{"formula": "NpOBr", "sg": "R-3m, no. 166", "xc": "r²SCAN+rVV10", "distance to the next valence band of its spin [eV]": 0.01}
{"formula": "ReGdH₉", "sg": "P6₃/mmc, no. 194", "xc": "r2SCAN meta-GGA", "distance to the next valence band of its spin [eV]": 0.00}
{"formula": "InAu₂NiO₆", "sg": "C2/c, no. 15", "xc": "r²SCAN+U", "distance to the next valence band of its spin [eV]": 0.00}
{"formula": "TcRb₅O₄F₂", "sg": "Amm2, no. 38", "xc": "r2SCAN meta-GGA", "distance to the next valence band of its spin [eV]": 0.09}
{"formula": "ReTl₂Cl₅F", "sg": "I4mm, no. 107", "xc": "r²SCAN+rVV10", "distance to the next valence band of its spin [eV]": 0.03}
{"formula": "IrF5", "sg": "C2/c", "xc": "r²SCAN+rVV10", "distance to the next valence band of its spin [eV]": 0.00}
{"formula": "Li4RhGeO6", "sg": "C2", "xc": "r2SCAN meta-GGA", "distance to the next valence band of its spin [eV]": 0.23}
{"formula": "K₄AtO₅", "sg": "I4, no. 79", "xc": "r2SCAN meta-GGA", "distance to the next valence band of its spin [eV]": 0.33}
{"formula": "C₁₀H₁₂Cl₂CuN₄O₂", "sg": "P-1, no. 2", "xc": "r²SCAN+rVV10", "distance to the next valence band of its spin [eV]": 0.30}
{"formula": "RbKCoO3", "sg": "P21/m", "xc": "r²SCAN+U", "distance to the next valence band of its spin [eV]": 0.27}
{"formula": "SrAg₂Rb₃F₉", "sg": "C2/m, no. 12", "xc": "r2SCAN meta-GGA", "distance to the next valence band of its spin [eV]": 0.14}
{"formula": "Cr₅NiO₉", "sg": "P-3, no. 147", "xc": "r²SCAN+U", "distance to the next valence band of its spin [eV]": 0.00}
{"formula": "TcRhAcO₆", "sg": "P312, no. 149", "xc": "r2SCAN meta-GGA", "distance to the next valence band of its spin [eV]": 0.08}
{"formula": "Rb3Zn2VF9", "sg": "P-3m1", "xc": "r²SCAN+U", "distance to the next valence band of its spin [eV]": 0.00}
{"formula": "CsRuS₂O₈", "sg": "C2/m, no. 12", "xc": "r2SCAN meta-GGA", "distance to the next valence band of its spin [eV]": 0.31}
{"formula": "NpNaP₂O₇", "sg": "C2, no. 5", "xc": "r2SCAN meta-GGA", "distance to the next valence band of its spin [eV]": 0.01}